DFT results

Calculations on Zn₃Mg₄ (space group R3̄) with r2SCAN yield a Mg–Zn nearest-neighbor distance of 2.80 Å and a nearest-neighbour Mg–Mg distance of 2.88 Å.

With r2SCAN, we obtain for Pd₅Ni₄ (space group Immm) a Ni–Pd nearest-neighbor distance of 2.55 Å.

Calculations on Al₃ZnLa₄ (space group R3̄m) with r2SCAN yield a La–Zn nearest-neighbor distance of 3.25 Å and a La–Al nearest-neighbor distance of 3.26 Å.

With r2SCAN+rVV10, we obtain for InSBr (space group P2₁/c) an In–S nearest-neighbor distance of 2.50 Å and an In–Br nearest-neighbor distance of 2.79 Å.

With r2SCAN, we obtain for Ta₂LaO₅N (space group Pc) a Ta–N nearest-neighbor distance of 1.87 Å, a Ta–O nearest-neighbor distance of 1.90 Å and a La–O nearest-neighbor distance of 2.41 Å.

Calculations on Ta₆Cs₈O₁₉ (space group I4/m) with r2SCAN yield a Ta–O nearest-neighbor distance of 1.81 Å and a Cs–O nearest-neighbor distance of 2.92 Å.

Calculations on 5H-CaAlSi (space group P-6m2) with r2SCAN yield an Al–Si nearest-neighbor distance of 2.42 Å, a Ca–Al nearest-neighbor distance of 3.10 Å and a Ca–Si nearest-neighbor distance of 3.15 Å.

With r2SCAN, we obtain for Ir₂NdSi₂ (space group P4/nmm) an Ir–Si nearest-neighbor distance of 2.41 Å and a Nd–Ir nearest-neighbor distance of 3.17 Å.

With r2SCAN, we obtain for Ag5Al7 (space group Pm) an Ag–Al nearest-neighbor distance of 2.75 Å, a nearest-neighbour Al–Al distance of 2.77 Å and a nearest-neighbour Ag–Ag distance of 2.80 Å.

Calculations on AlMnRh₂ (space group P4/mmm) with r2SCAN yield a Rh–Al nearest-neighbor distance of 2.57 Å and a Rh–Mn nearest-neighbor distance of 2.65 Å.

With r2SCAN+rVV10, we obtain for ThAgRbSe₃ (space group Cmcm) an Ag–Se nearest-neighbor distance of 2.62 Å, a Th–Se nearest-neighbor distance of 2.93 Å and a Rb–Se nearest-neighbor distance of 3.42 Å.

Calculations on Rh₃Mn (space group Pmmn) with r2SCAN yield a Mn–Rh nearest-neighbor distance of 2.68 Å and a nearest-neighbour Rh–Rh distance of 2.68 Å.

With r2SCAN, we obtain for RhNiBaAs₂ (space group I4̄m2) a Ni–As nearest-neighbor distance of 2.40 Å, a Rh–As nearest-neighbor distance of 2.40 Å and a Ba–As nearest-neighbor distance of 3.45 Å.

With r2SCAN, we obtain for Pd2AgGa8 (space group C2/m) a Pd–Ga nearest-neighbor distance of 2.51 Å and an Ag–Ga nearest-neighbor distance of 2.60 Å.

With r2SCAN+U, we obtain for Mg14MnCrO16 (space group Pmmm) a Mg–O nearest-neighbor distance of 2.03 Å, a Cr–O nearest-neighbor distance of 2.08 Å and a Mn–O nearest-neighbor distance of 2.11 Å.

Calculations on Ag2SeBr8 (space group P-1) with r2SCAN+rVV10 yield a nearest-neighbour Br–Br distance of 2.35 Å, a Se–Br nearest-neighbor distance of 2.57 Å and an Ag–Br nearest-neighbor distance of 2.74 Å.

With r2SCAN, we obtain for Ga₄Pd₂Sr (space group Pnma) a Pd–Ga nearest-neighbor distance of 2.48 Å and a Sr–Ga nearest-neighbor distance of 3.27 Å.

Calculations on AgSbSe₂ (space group R3̄m) with r2SCAN yield an Ag–Se nearest-neighbor distance of 2.86 Å and a Sb–Se nearest-neighbor distance of 2.90 Å.

With r2SCAN, we obtain for Hf5Ru6Sb (space group Immm) a Hf–Ru nearest-neighbor distance of 2.78 Å and a Ru–Sb nearest-neighbor distance of 2.79 Å.

With r2SCAN, we obtain for L10 PdZn (space group P4/mmm) a Pd–Zn nearest-neighbor distance of 2.63 Å.

With r2SCAN, we obtain for Ga₅Zn₂Ag₄ (space group C2/m) a nearest-neighbour Ga–Ga distance of 2.71 Å, an Ag–Zn nearest-neighbor distance of 2.73 Å, a Zn–Ga nearest-neighbor distance of 2.73 Å and an Ag–Ga nearest-neighbor distance of 2.76 Å.

Calculations on PdMoTa₂ (space group P4/mmm) with r2SCAN yield a Ta–Mo nearest-neighbor distance of 2.75 Å and a Ta–Pd nearest-neighbor distance of 2.82 Å.

With r2SCAN, we obtain for CdRhKH₆ (space group P312) a Rh–H nearest-neighbor distance of 1.65 Å, a Cd–H nearest-neighbor distance of 2.09 Å and a K–H nearest-neighbor distance of 2.57 Å.

Calculations on Au₃SrGe (space group P4/nmm) with r2SCAN yield an Au–Ge nearest-neighbor distance of 2.48 Å and a Sr–Au nearest-neighbor distance of 3.30 Å.

Calculations on HfZnGa6 (space group P4/mmm) with r2SCAN yield a Zn–Ga nearest-neighbor distance of 2.79 Å, a nearest-neighbour Ga–Ga distance of 2.82 Å and a Hf–Ga nearest-neighbor distance of 2.90 Å.

Calculations on Au₂BaGeTe₂S₂ (space group C2) with r2SCAN+rVV10 yield a Ge–S nearest-neighbor distance of 2.25 Å, an Au–S nearest-neighbor distance of 2.36 Å, an Au–Te nearest-neighbor distance of 2.59 Å and a Ba–S nearest-neighbor distance of 3.30 Å.

With r2SCAN, we obtain for Co₁₅V₂Zr₂ (space group R3̄m) a nearest-neighbour V–V distance of 2.29 Å, a nearest-neighbour Co–Co distance of 2.35 Å and a Zr–Co nearest-neighbor distance of 2.84 Å.

Calculations on Hf5Sb3 (space group Pnma) with r2SCAN yield a Hf–Sb nearest-neighbor distance of 2.81 Å.

With r2SCAN, we obtain for GaCr₃N (space group P4̄m2) a Cr–N nearest-neighbor distance of 1.98 Å and a Cr–Ga nearest-neighbor distance of 2.66 Å.

Calculations on Ga₁₀Si₂O₁₉ (space group Cmc2₁) with r2SCAN yield a Si–O nearest-neighbor distance of 1.61 Å and a Ga–O nearest-neighbor distance of 1.79 Å.

Calculations on Ga₃Nb₂Zr₄N₃ (space group C2/c) with r2SCAN yield a Nb–N nearest-neighbor distance of 2.19 Å, a Zr–N nearest-neighbor distance of 2.23 Å and a nearest-neighbour Ga–Ga distance of 2.77 Å.

With r2SCAN, we obtain for ZnAu₂Ca₂ (space group Immm) an Au–Zn nearest-neighbor distance of 2.68 Å and a Ca–Au nearest-neighbor distance of 3.10 Å.